Computed values

According to r2SCAN+U, CaNi$_2$O$_4$ in P2/c (at 600 K) has a phonon thermal conductivity in the a direction inside one 100 nm grain of 2.9 W/(m·K), a b-axis κ$_{ph}$ within one 100 nm crystallite of 4.3 W/(m·K) and a single-grain lattice thermal conductivity κ$_l$ (c axis, 100 nm grain) of 2.5 W/(m·K).